Calculated properties

crystal; symmetry; theory; mean atomic volume [Å3/atom]
Cu2InPt; P4/mmm; r2SCAN meta-GGA; 15